Computed values

Rh2Co3 (I4/mmm) was studied in WC, where its net spin moment equals 1.10 μ_B/atom.
Co3Cu (P6_3/mmc) was studied in DFT-PBEsol, where its net spin moment equals 1.27 μ_B/atom.
Within DFT-r2SCAN, La2Mn2O5 (Pbam) is found to have a net spin moment of 0.89 μ_B/atom.
Within PBEsol+SOC, UNiGa5 (P4/mmm) (remark: not the ground state; doubtful) is found to have a net spin moment of 0.09 μ_B/atom.
TaNbCo4Al2 (P4/mmm) was studied in DFT-PBEsol, where its net spin moment equals 0.49 μ_B/atom.
Ba2SrRuSe6 (I4/m) was studied in DFT-r2SCAN, where its net spin moment equals 0.13 μ_B/atom.
K2RuF6 (P-3m1) was studied in DFT-HSE06, where its net spin moment equals 0.22 μ_B/atom.
Within PBEsol+U, caesium manganese bromide (P6_3/mmc) (+1% (0001) biaxial strain) (remark: not the ground state) is found to have a net spin moment of 1.00 μ_B/atom.
ZrTiMoO6 (Cm) was studied in DFT-r2SCAN, where its net spin moment equals 0.22 μ_B/atom.
MnFe2Ga (P4/mmm) was studied in HISS, where its net spin moment equals 2.39 μ_B/atom.
KSmO2 (R-3m) (+2.25% [11-20] uniaxial strain, lateral dimensions fixed) was studied in DFT-HSE06, where its net spin moment equals 1.25 μ_B/atom.
Sc5Co4Sb (P4/mmm) was studied in DFT-HSE06 (remark: doubtful: it relaxed to a cell whose proportions differ from the given one's by over 8%), where its net spin moment equals 0.23 μ_B/atom.
KRbU2O6 (Fm-3m) (+3% uniaxial strain along [111], other dimensions held) was studied in DFT-PBEsol, where its net spin moment equals 0.20 μ_B/atom.
LaNi2O4 (I4_1/a) was studied in DFT-r2SCAN, where its net spin moment equals 0.14 μ_B/atom.
Mn2GeI6 (C2/m) was studied in DFT-HSE06, where its net spin moment equals 1.11 μ_B/atom.
WIr2Co (Ama2) was studied in DFT-r2SCAN, where its net spin moment equals 0.30 μ_B/atom.